Calculated properties

Crystal  Symmetry  Functional  Remark  Energy of mixing from RbLiBr2 and RbNaBr2 in the P4/nmm structure [meV/atom]
Rb2NaLiBr4  #99  BEEF-vdW  doubtful: the cell and its end members may not have kept one structure  4.946